Calculated properties

1. Sc2GaAlN4 in P4/mmm: GW (G₀W₀@PBE) calculated band gap E_g 1.04 eV
2. bismuth monotelluride in P-3m1, no. 164: PBE+D3 calculated band gap E_g 0.00 eV